Q: What does harmonic transition-state theory on r²SCAN+rVV10//rev-vdW-DF2 give for the surface reaction (CH₃)₂NNH₂(ads) → CH₃N(CH₂)NH₂(ads) + H(ads) on Ir(111) precovered with 1.9 ethylcyclopentadienyl groups per nm² (1.61 nm² cell) (remark: the same calculation in rev-vdW-DF2 missed its lab check on clean surfaces' barriers; may be too fast, as any rise to the separated fragments isn't counted)?
A: The log10 of the forward rate constant in s⁻¹ (200 °C) is 6.5, the log10 of the forward rate constant in s⁻¹ (300 °C) is 7.6 and the log10 of the forward rate constant in s⁻¹ (400 °C) is 8.3.